When V6W5Mo (space group Immm) is calculated with DFT-r2SCAN, the first-neighbor distance r(V–Mo) is 2.65 Å and the first-neighbor distance r(V–W) is 2.65 Å.
We ran DFT-r2SCAN on the Rh-Ir-Pd compound Rh$_{6}$IrPd (space group C2/m, No. 12) and found that its first-neighbor distance r(Rh–Ir) is 2.67 Å, its distance between nearest rhodium atoms is 2.67 Å and its first-neighbor distance r(Rh–Pd) is 2.70 Å.
We ran r²SCAN+rVV10 on RbCuMgS2 (space group Cmme) and found that its first-neighbor distance r(Cu–S) is 2.14 Å, its first-neighbor distance r(Mg–S) is 2.46 Å and its first-neighbor distance r(Rb–S) is 3.39 Å.
When the Zr-Pd-Au compound ZrPd$_{5}$Au$_{2}$ (space group Pbam, No. 55) is calculated with DFT-r2SCAN, the first-neighbor distance r(Zr–Pd) is 2.73 Å and the first-neighbor distance r(Pd–Au) is 2.79 Å.